With DD-r2SCAN, we obtain for Bi_La in hexagonal lanthanum oxide (overall spin moment 0 μB when the defect charge is 0, 1 μB when it is -1, metastable arrangement when it is 0) (remark: one charge is never the lowest (negative U); such values missed their lab check) an E_opt (vertical), electron photoionization to the conduction band from charge -1 of 3.07 eV. With HISS, we obtain for P_Si in orthorhombic disilicon dinitride oxide (space group Cmc21) (spin magnetic moments of 0 and 1 μB in charge states +1 and 0, respectively) (remark: one charge is never the lowest (negative U); such values missed their lab check) an E_opt (vertical), electron photoionization to the conduction band from charge 0 of 4.33 eV and a vertical emission energy for radiative capture of a hole by the defect in charge state 0 of 3.10 eV. Calculations on N on O's site in bixbyite In2O3 (space group Ia-3) (net spin 0 μB at charge +5 and 1 μB at charge +4) with DD-r2SCAN (remark: it has rearranged away from the named sites; an unsure charge correction; the same atoms are lower as another defect; the host also self-traps holes; such values missed their lab check) yield a vertical optical ionization energy, hole to the valence band, initial charge state +5 of 2.00 eV. With HSE06 hybrid DFT, we obtain for the Ca_Ga-V_O associate in monoclinic gallium oxide (4 O around the Ga site (mean 1.84 Å) and 3 Ga around the O site (mean 1.91 Å), M = 2 μ_B for charge +3, 1 μ_B for charge +2) (remark: the host also self-traps holes; such energies were too low in their lab check) a vertical optical ionization energy, hole to the valence band, initial charge state +3 of 1.60 eV. Calculations on the B_Si-O_N associate in beta-silicon nitride (3-fold Si-coordinated N site, mean distance 1.74 Å, total magnetic moment 1 μB for q = -1 and 0 μB for q = -2, metastable configuration for q = -2) with HISS (remark: one charge is never the lowest (negative U); the pair isn't bound at some charges; such values missed their lab check) yield an E_opt (vertical), electron photoionization to the conduction band from charge -2 of 2.58 eV and a vertical emission energy for radiative capture of a hole by the defect in charge state -2 of 4.04 eV. With r2SCAN meta-GGA, we obtain for Si_Hf in ordered Hf0.5Zr0.5O2 (space group Pc) (spin magnetic moments of 1 and 0 μB in charge states -1 and -2, respectively) (remark: a lower electronic state was found; such energies were too low in their lab check) an E_opt (vertical), electron photoionization to the conduction band from charge -2 of 1.37 eV. Calculations on Ca on Hf's site next to a vacancy of O in monoclinic HfO2 (space group P21/c) (on the O site with 3 Hf neighbours at a mean 2.08 Å, net spin 1 μB at charge +1 and 0 μB at charge 0) with HSE06 hybrid DFT (remark: one charge is never the lowest (negative U); the host also self-traps holes; such energies were too low in their lab check) yield a vertical optical ionization energy, hole to the valence band, initial charge state +1 of 1.96 eV. With r2SCAN meta-GGA, we obtain for the Al_Si-Ga_Si associate in diamond cubic silicon (spin magnetic moments of 1 and 0 μB in charge states -1 and -2, respectively) (remark: the pair isn't bound at some charges; such energies were too low in their lab check) an E_opt (vertical), electron photoionization to the conduction band from charge -2 of 0.21 eV and a vertical emission energy for radiative capture of a hole by the defect in charge state -2 of 0.57 eV. With HISS, we obtain for Si_Al in corundum (alumina) (overall spin moment 1 μB when the defect charge is 0, 0 μB when it is -1, metastable arrangement when it is -1) (remark: one charge is never the lowest (negative U); such values missed their lab check) an E_opt (vertical), electron photoionization to the conduction band from charge -1 of 3.79 eV and a vertical emission energy for radiative capture of a hole by the defect in charge state -1 of 5.66 eV. With HSE06 hybrid DFT, we obtain for F on O's site next to interstitial H in alpha-quartz SiO2 (space group P3221) (net spin 1 μB at charge -1 and 0 μB at charge -2) (remark: it has rearranged away from the named sites; one charge is never the lowest (negative U); the pair isn't bound at some charges; such energies were too low in their lab check) an E_opt (vertical), electron photoionization to the conduction band from charge -2 of 3.31 eV and a vertical emission energy for radiative capture of a hole by the defect in charge state -2 of 4.52 eV. Calculations on C on O's site in wurtzite ZnO (space group P63mc) (net spin 0 μB at charge +4 and 1 μB at charge +3) with HISS (remark: the same atoms are lower as another defect; one charge is never the lowest (negative U); an unsure charge correction; such values missed their lab check) yield an E_opt (vertical), electron photoionization to the conduction band from charge +3 of 2.87 eV and a vertical emission energy for radiative capture of a hole by the defect in charge state +3 of 0.59 eV. With r2SCAN meta-GGA, we obtain for N_O in cubic yttrium oxide (space group Ia-3) (spin magnetic moments of 1 and 0 μB in charge states +2 and +1, respectively) (remark: one charge is never the lowest (negative U); the spin is unsure; the host also self-traps holes; such energies were too low in their lab check) a vertical optical ionization energy, hole to the valence band, initial charge state +2 of 2.44 eV.